Calculations on Ta$_{2}$AgKO$_{6}$ (space group R32) with r2SCAN yield a net magnetization of 0.00 Bohr magnetons per atom.
Calculations on TaWO2Cl5 (space group Immm) with r2SCAN+rVV10 yield a net magnetization of 0.00 Bohr magnetons per atom.